[r²SCAN+U] BaSrFe4O8 in P-31m: one-dimensional rms displacement of Ba atoms at 0 K = 0.044 angstrom, one-dimensional rms displacement of Sr atoms at 0 K = 0.041 angstrom, one-dimensional rms displacement of Fe atoms at 0 K = 0.041 angstrom, one-dimensional rms displacement of O atoms at 0 K = 0.065 angstrom